compound	space group	functional	formation energy [eV/atom]
rhombohedral CsZn2BO3F2	R32	r²SCAN	-2.38
orthorhombic Ti5La4O2S12	Amm2	r²SCAN	-2.23
quadruple perovskite CeCu3Fe4O12	Im-3	r²SCAN+U	-1.64
Y3PtGa3	C2/m	r²SCAN	-0.94
C6H14N4O4S	C2/c	r²SCAN+rVV10	-0.44
monoclinic Ni7P6O24	C2/m	r²SCAN+U	-1.86
monoclinic VTi8Si2	C2/m	r²SCAN	-0.29
tetragonal BaLi2I4	I-42d	r²SCAN+rVV10	-1.64
tetragonal Pt3IrSc2Si4	P-4m2	r²SCAN	-1.05
orthorhombic Ga2AuAgCa	Imm2	r²SCAN	-0.45
Na2ZrS3	C2/m	r²SCAN	-1.72
trigonal AlGaPt4La2	P-3m1	r²SCAN	-1.13
tetragonal GaRuSr	P4/nmm	r²SCAN	-0.32
tetragonal NbMnMg30O32	P4/mmm	r²SCAN+U	-2.94
monoclinic HgSrK2F8	P2/m	r²SCAN	-2.49
tetragonal RhNiLaSi2	P4/nmm	r²SCAN	-0.98